First-principles data

| formula | method | remark | S interstitial(cy) migration barrier along [1-10] [eV] | S interstitial(cy) migration barrier along [11-1] [eV] |
|---|---|---|---|---|
| grain boundary diffusion of S in bcc Mo along the Σ3(112)[1-10] symmetric tilt boundary | RPBE | the same calculation in r2SCAN missed its lab check | 1.28 | 1.35 |